Calculations on orthorhombic LaGaO3 (Pnma) (-0.75% biaxial strain in the (001) plane) with r²SCAN (remark: without LO-TO splitting) yield a highest-frequency Γ mode without LO–TO splitting of 721 1/cm.
Calculations on Na2 O4 Sb1 Y1 (P2/m, monoclinic) with HSE06 yield a V/N of 14.0 Å3/atom.
Calculations on SrZn2F6 (C2/m) with r2SCAN+D4 yield a formation energy from the elements of -3.13 eV atom⁻¹.
With PBEsol, we obtain for Al2 As3 In3 N2 (R3m, rhombohedral) a formation energy from the elements of -0.13 eV atom⁻¹.